Simulation summary

r2SCAN run on Zn2Ga8Al [C2/m] finished: 3d-projected local density of states at the Fermi level per eV per zinc atom = 0.013, 4s-projected local density of states at the Fermi level per eV per gallium atom = 0.082, 4p-projected local density of states at the Fermi level per eV per gallium atom = 0.28, 3p-projected local density of states at the Fermi level per eV per aluminum atom = 0.18
r2SCAN run on MgNi [P63/mmc] finished: 3d-projected local density of states at the Fermi level per eV per nickel atom = 0.76
r2SCAN run on Y2Au2Sn [P4/mbm] finished: 4d-projected local density of states at the Fermi level per eV per yttrium atom = 0.48, 5d-projected local density of states at the Fermi level per eV per gold atom = 0.041, 5s-projected local density of states at the Fermi level per eV per tin atom = 0.028, 5p-projected local density of states at the Fermi level per eV per tin atom = 0.28
r2SCAN run on Fe3Sn2 [Pnma] finished: 3d-projected local density of states at the Fermi level per eV per iron atom = 0.54, 5s-projected local density of states at the Fermi level per eV per tin atom = 0.033, 5p-projected local density of states at the Fermi level per eV per tin atom = 0.20
r2SCAN run on Ti6BBi2 [P-62m] finished: 3d-projected local density of states at the Fermi level per eV per titanium atom = 0.44, 2p-projected local density of states at the Fermi level per eV per boron atom = 0.049, 6s-projected local density of states at the Fermi level per eV per bismuth atom = 0.003, 6p-projected local density of states at the Fermi level per eV per bismuth atom = 0.096
r2SCAN run on Hf2TiS4 [C2/m] finished: 5d-projected local density of states at the Fermi level per eV per hafnium atom = 0.48, 3d-projected local density of states at the Fermi level per eV per titanium atom = 1.12, 3p-projected local density of states at the Fermi level per eV per sulfur atom = 0.060
r2SCAN run on BaScMgSn2 [I-4m2] finished: 5d-projected local density of states at the Fermi level per eV per barium atom = 0.69, 3d-projected local density of states at the Fermi level per eV per scandium atom = 1.25, 5s-projected local density of states at the Fermi level per eV per tin atom = 0.066, 5p-projected local density of states at the Fermi level per eV per tin atom = 0.49
r2SCAN run on VFeRuAl [F-43m] finished: 3d-projected local density of states at the Fermi level per eV per vanadium atom = 0.12, 3d-projected local density of states at the Fermi level per eV per iron atom = 0.074, 4d-projected local density of states at the Fermi level per eV per ruthenium atom = 0.036, 3p-projected local density of states at the Fermi level per eV per aluminum atom = 0.006